We ran r2SCAN+rVV10 on Zr2BCl2 (space group P-3m1) and found that its net magnetic moment is 0.00 μB/atom. We ran the Bethe-Salpeter equation for an X-ray absorption spectrum (on r2SCAN's bands) on (HF)(NF3) (space group P21) and found that its cross-section at the first peak of the N K edge by the Bethe-Salpeter equation is 24.941 Mb.